{"formula": "BeZn2Si3As6", "sg": "I-42d", "xc": "r2SCAN", "total magnetic moment per atom [μB/atom]": 0.00}
{"formula": "Sb2As2OSe2S3", "sg": "P-1", "xc": "r2SCAN+D4", "total magnetic moment per atom [μB/atom]": 0.00}
{"formula": "ScZr11N16", "sg": "Cm, No. 8", "xc": "r2SCAN", "total magnetic moment per atom [μB/atom]": 0.00}
{"formula": "AgCuAl2S4", "sg": "I-42m", "xc": "r2SCANh", "total magnetic moment per atom [μB/atom]": 0.00}
{"formula": "RbNa2Cu3P2", "sg": "R-3m, No. 166", "xc": "r2SCAN", "total magnetic moment per atom [μB/atom]": 0.00}
{"formula": "MnFe4NSe4", "sg": "P2/c, No. 13", "xc": "r2SCAN", "total magnetic moment per atom [μB/atom]": 0.00}
{"formula": "RbTaNb2O8", "sg": "P2/c, No. 13", "xc": "r2SCAN", "total magnetic moment per atom [μB/atom]": 0.00}
{"formula": "Zn2Sb6Te4Se5S2", "sg": "P-3m1", "xc": "r2SCAN+rVV10", "total magnetic moment per atom [μB/atom]": 0.00}
{"formula": "MgNb35N18", "sg": "Cm, No. 8", "xc": "r2SCAN", "total magnetic moment per atom [μB/atom]": 0.00}
{"formula": "CaHfO3", "sg": "R-3, No. 148", "xc": "r2SCAN", "total magnetic moment per atom [μB/atom]": 0.00}
{"formula": "orthorhombic CaTiO3", "xc": "HSE06", "total magnetic moment per atom [μB/atom]": 0.00}
{"formula": "h-BN", "sg": "P63/mmc", "xc": "r2SCAN+D4", "total magnetic moment per atom [μB/atom]": 0.00}